Simulation summary

PET-MAD-S 1.6 (machine-learned potential) run on hexagonal LuPtP(11-20) [P-6m2, no. 187], t_film = 10.1 Å finished: surface energy = 1.62 J/m²
r²SCAN run on tetragonal TiPd3Zn2(110) [P4/mmm, no. 123], t_film = 8.1 Å finished: surface energy = 1.69 J/m²
PBEsol run on rhombohedral Y8CP3S4 [R-3m, no. 166], Lu-for-Y substitution (next to 1 C, 2 P and 3 S), substitution level 1/16 finished: density of states within about 0.4 eV of the Fermi level = 0.263 states/eV per atom
r²SCAN+rVV10 run on rhombohedral Ta5W2(0001) [R-3m, no. 166], t_film = 6.5 Å finished: density of states within about 0.2 eV of the Fermi level = 1.356 states/eV per atom
r²SCAN+SOC run on Ba3Mg4Zn4 [I-42m], Sr substituting for Ba, 1 in 9 finished: density of states within about 0.4 eV of the Fermi level = 0.763 states/eV per atom
HISS run on D022 vanadium trialuminide [I4/mmm, no. 139], Mg-for-Al substitution (site 1 of 2), substitution level 1/27 finished: density of states within about 0.4 eV of the Fermi level = 0.241 states/eV per atom
optB88-vdW run on monoclinic Ni5O8 [C2/m, no. 12], neutral Ni monovacancy (site 3 of 3), supercell of 26 atoms (remark: not the ground state; doubtful: the moment doesn't fit the electron count, so bands are partly filled on this k-mesh) finished: net spin moment of the cell = 4.577 μB, largest spin moment on one atom = 1.171 μB
HSE06 run on MgSiO3 post-perovskite [Cmcm], Pb substituting for Si, 16.7% Pb finished: computed widest gap near the Fermi level = 4.316 eV, computed gap between filled and empty levels = 4.316 eV [experiment: undoped MgSiO3 (enstatite, Pbca): band gap 8.8 eV (300 K, normal-incidence specular reflectance)]
AM05 run on tetragonal ordered Zr0.5Ti0.5PdCuAl [P-4m2, no. 115] finished: computed band gap = 0.00 eV
r²SCAN run on orthorhombic Sr2Cu4AlGe3 [C222, no. 21], Ni-for-Cu substitution (site 3 of 3), substitution level 1/12 finished: substitution energy = -0.35 eV
HSE06 run on tetragonal ordered MnAl0.25Ga0.75Ge [I4mm, no. 107] finished: net magnetic moment = 1.24 μB per atom
LDA run on monoclinic NiCu2Sn4(001) [C2/m, no. 12], t_film = 15.4 Å finished: work function = 4.38 eV
PBEsol run on monoclinic InGa5AlSb7 [Cm, no. 8], neutral Sb on the Ga site (site 4 of 5), 28-atom supercell, referenced to the pure elements finished: formation energy = 1.68 eV
r²SCAN run on HBiSe2O6, neutral O monovacancy (site 4 of 6) in a sheet, supercell of 30 atoms (remark: doubtful) finished: ionization potential = 5.17 eV
r²SCAN run on InGaAlAs3 [C2], neutral Al vacancy (site 2 of 2), 36-atom cell, from the pure elements finished: formation energy = 4.10 eV
PBEsol run on CdO [Fm-3m], Na substituting for Cd, 3.7% Na finished: density of states within about 0.4 eV of the Fermi level = 0.387 states/eV per atom
r²SCAN run on Pt4Pd3 [Immm], (100) surface, 6.9 Å film finished: surface energy = 1.94 J/m²
r²SCAN run on monoclinic In2GaAl3Sb6 [Pm, no. 6], neutral interstitial O, supercell of 24 atoms finished: computed widest gap near the Fermi level = 0.834 eV, computed gap between filled and empty levels = 0.834 eV
HSE06+D3(BJ) run on monoclinic ordered HfTaSe3.5Te0.5 [Pm, no. 6], neutral interstitial Ta, 24-atom supercell, referenced to the pure elements (remark: doubtful: it includes the strain energy of another functional's geometry) finished: formation energy = -0.46 eV
PBEsol run on trigonal In2GaNSb2 [P3m1, no. 156] finished: bulk modulus = 56 GPa
LDA run on Sn2HfSiO6 [R3], sheet, 3 layers (remark: doubtful) finished: ionization potential = 4.80 eV
r²SCAN+D3(BJ)-ATM+SOC run on rhombohedral CaMgSbI [R-3m, no. 166] finished: formation energy = -1.33 eV per atom
LDA run on triclinic BiSb5Se6Te3 [P1, no. 1], neutral Sb on the Te site (next to 2 Bi and 4 Sb), 30-atom supercell, referenced to the pure elements (remark: doubtful: it includes the strain energy of another functional's geometry) finished: formation energy = 0.96 eV
EAM (force field) run on rhombohedral Co3Al4(10-11) [R-3m, no. 166], t_film = 10.2 Å finished: surface energy = 2.42 J/m²
PBEsol run on RhAsTe [P213], (001) surface, 15.4 Å film finished: surface energy = 1.06 J/m²
r²SCAN run on ScTeI, S-for-Te substitution in a sheet, substitution level 1/12 finished: lattice constant a = 4.093 Å, lattice constant b = 5.784 Å, height between the outermost atoms = 6.445 Å, mean distance from the doped site to its 4 nearest neighbours = 2.649 Å, change in area per atom = -1.310 %
r²SCAN run on stannite-type copper cobalt germanium sulfide, B-for-Ge substitution, substitution level 1/4 (remark: not the ground state; doubtful: the moment doesn't fit the electron count, so bands are partly filled on this k-mesh) finished: computed gap between filled and empty levels = 0.000 eV
r²SCAN run on InGaSn2 [P4/mmm], Tl substituting for In, 1 in 8 (remark: doubtful: the cells may differ in a second way, such as a distortion that only some of them made, so their differences needn't come from the stated change) finished: substitution energy = 0.58 eV
rev-vdW-DF2 run on rhombohedral ordered GeSe0.5Te0.5 [R3m, no. 160], neutral Ge on the Se site, 28-atom supercell, referenced to the pure elements (remark: doubtful) finished: formation energy = 1.76 eV
BEEF-vdW run on tetragonal BaCaLa [P4/nmm, no. 129] (remark: doubtful: it includes the strain energy of another functional's geometry) finished: formation energy = 0.06 eV per atom
r²SCAN run on tetragonal SnGe4C [I-4m2, no. 119], As-for-Ge substitution (next to 2 Ge and 2 Sn), substitution level 1/20 finished: density of states within about 0.4 eV of the Fermi level = 0.161 states/eV per atom
r²SCAN run on Ag2CdGeSe2Te2 [Fmm2] finished: formation energy = -0.27 eV per atom